DFT results

Compound & Case & Functional & Remark & Result \\
\hline
a Ge vacancy near the interface of SiO2 on Si0.75Ge0.25(110) strained to Si & 2.8 Å into the Si0.75Ge0.25 from interface 1, at a site bonded to 4 Si, Fermi level at the VBM of Si0.75Ge0.25, against Ge & r²SCAN & one site in one model; includes a wider rearrangement of the stack; not converged with the cell's size; not checked against measurements & E^f (q = 0) 3.83 eV \\
reaction Pt(CO)* → Pt* + CO* on Si-terminated PtSi(011) (axes b < a < c) precovered with 5.1 Cl per nm² & A = 1.58 nm² & harmonic transition-state theory on RPBE//rev-vdW-DF2 & the surface itself rearranges & log10 k_fwd (s⁻¹) at 200 °C -4.8; log10 k_fwd (s⁻¹) at 300 °C -1.9; log10 k_fwd (s⁻¹) at 400 °C 0.1; 300 °C reverse rate constant per site at unit coverages, log10(k/s⁻¹) 12.7 \\
MoO₂Cl₂* → MoOCl₂* + O* on the Si-terminated Mo₃Si(110) surface with 3.7 N(CH₃)₂/nm² preadsorbed & A = 1.35 nm² & r2SCAN+rVV10//rev-vdW-DF2 & the same calculation in rev-vdW-DF2 missed its lab check on clean surfaces' barriers; the layer rearranges into a higher form than its reference, and a lower one may exist; the search may have missed a lower arrangement of the layer & forward barrier Ea,fwd, referenced to the adsorbed reactant 0.66 eV; transition-state energy referenced to the vapour-phase reactant -2.40 eV; ΔEa,app (covered − clean), with gas-phase reference states 0.07 eV \\
ferroelectric orthorhombic (Pca2_1) Hf₀.₅Zr₀.₅O₂ with 1.56% uncompensated oxygen vacancies (per O site) & Hf₁₆Zr₁₆O₆₃ SQS supercell, one configuration, matched to the polar phase's (111) plane at -2% biaxial strain, own lowest-energy orientation & r²SCAN & not checked against measurements & smallest pseudocubic lattice constant 5.025 Å; intermediate pseudocubic lattice parameter 5.035 Å; maximum pseudocubic lattice parameter 5.217 Å \\